{"compound": "monoclinic HgAu2Cl8", "space_group": "#15", "method": "r2SCAN+rVV10", "formation energy relative to the convex hull [meV/atom]": 0.0, "cohesive energy Ec [eV atom⁻¹]": 2.29, "density [g cm⁻³]": 5.02, "formation energy E_f calculated with spin–orbit coupling (SOC) [eV atom⁻¹]": -0.582}
{"compound": "C10H12AgN5O3", "space_group": "C2/c", "method": "HSE06", "theoretical band-gap energy [eV]": 3.97}